Computed values

Mg2Hg2Te3Se [Cm] by r²SCANh (remark: doubtful: it includes the strain energy of another functional's geometry) -> E_mix (ref. MgHgSe2 and MgHgTe2, both Cm) -10.07 meV/atom